Computed values

1. Sc3GaAl2 (P4/mmm, no. 123): DFT-r2SCAN unscreened Drude plasma frequency ħω_p 3.53 eV, lowest principal unscreened plasma frequency 3.40 eV, ħω of the lowest plasmon 14.49 eV, plasmonic figure of merit −ε′/ε″ at 633 nm 0.06, percentage of solar radiation absorbed by an opaque slab 43 %, visible light transmittance of a 10 nm film 18 %
2. Li2Ga3SbO8 (R-3m): DFT-r2SCAN average Bader charge of Li 0.90 e, average Bader charge of Ga 1.97 e, average Bader charge of Sb 3.01 e, average Bader charge of O -1.34 e
3. Zr3Ni2RuGa3 (P-62m, no. 189): DFT-r2SCAN R at λ = 450 nm 53 %, R at λ = 550 nm 51 %, R at λ = 633 nm 48 %, R at λ = 650 nm 48 %
4. HgCdAsBr (Pmma, no. 51): r2SCAN+rVV10 C11 52.8 GPa, C12 35.3 GPa, C13 17.5 GPa, C22 64.7 GPa, C23 17.6 GPa, C33 23.7 GPa